First-principles data

According to r2SCAN+rVV10, an inhibitor layer of methoxytrimethylsilane (bound by SiMe3(OMe) → SiC4H11O* + ½ H2) on bare Ru(0001) (1.57 nm² cell, 0.6 molecules per nm²) has a fraction of surface area covered by the molecules' vdW spheres of 0.23, a maximum pinhole diameter of 8.5 Å and a mean h$_{top}$ of the molecules, measured from the surface of 5.3 Å.
At the r2SCAN+rVV10 level, a full inhibitor layer of 1,3-dimethylimidazol-2-ylidene (bound by IMe + H* → C5H9N2*) on methylated a-SiO$_2$ representing SiOCH, with surface densities of 2.8 nm⁻² for Si-CH$_3$ and 1.4 nm⁻² for OH (grafting density 0.7 molecules/nm², 1.45 nm² simulation cell) (remark: one more molecule would fit; one patch of a glass that a learned potential made; the slab may have a lower form; this layer may not form) shows a fraction of surface area covered by the molecules' vdW spheres of 0.21, a maximum pinhole diameter of 9.3 Å and a mean h$_{top}$ of the molecules, measured from the surface of 1.5 Å.
At the r2SCAN+rVV10 level, an inhibitor layer of butanethiol (bound by BuSH → C4H9S* + ½ H2) on clean (110) surface of copper (grafting density 0.9 molecules/nm², 1.08 nm² simulation cell) shows a fraction of surface area covered by the molecules' vdW spheres of 0.32, a maximum pinhole diameter of 6.8 Å and a mean h$_{top}$ of the molecules, measured from the surface of 4.2 Å.
At the r2SCAN+rVV10 level, an inhibitor layer of hexamethyldisilazane (bound by SiMe3(NHSiMe3) → SiC3H10N* + SiC3H9*) on clean (110) surface of molybdenum (grafting density 0.7 molecules/nm², 1.54 nm² simulation cell) shows a fraction of surface area covered by the molecules' vdW spheres of 0.42, a maximum pinhole diameter of 6.3 Å and a mean h$_{top}$ of the molecules, measured from the surface of 5.2 Å.
At the r2SCAN+rVV10 level, a full inhibitor layer of (dimethylamino)trimethylsilane (bound by SiMe3(NMe2) → SiMe3(NMe2)*) on amorphous Al$_2$O$_3$ bearing 7.2 fluorine atoms per square nanometer (grafting density 0.9 molecules/nm², 1.11 nm² simulation cell) (remark: one more molecule would fit; one patch of a glass that a learned potential made; the slab has a lower form) shows a fraction of surface area covered by the molecules' vdW spheres of 0.39, a maximum pinhole diameter of 6.6 Å and a mean h$_{top}$ of the molecules, measured from the surface of 4.0 Å.
According to r2SCAN+rVV10, an inhibitor layer of acetic acid (bound by AcOH + H* → C2H3O2* + H2) on 2×1-reconstructed Si(100) with both atoms of each dimer terminated by one H apiece (grafting density 0.8 molecules/nm², 1.18 nm² simulation cell) (remark: this layer may not form) has a fraction of surface area covered by the molecules' vdW spheres of 0.13, a maximum pinhole diameter of 10.4 Å and a mean h$_{top}$ of the molecules, measured from the surface of 3.9 Å.
According to r2SCAN+rVV10, an inhibitor layer of acetic acid (bound by AcOH + OH* → C2H3O2* + H2O) on amorphous HfO$_2$ film surface with an areal OH density of 6.7/nm² (grafting density 0.8 molecules/nm², 1.19 nm² simulation cell) (remark: one patch of a glass that a learned potential made) has a fraction of surface area covered by the molecules' vdW spheres of 0.14, a maximum pinhole diameter of 10.1 Å and a mean h$_{top}$ of the molecules, measured from the surface of 2.2 Å.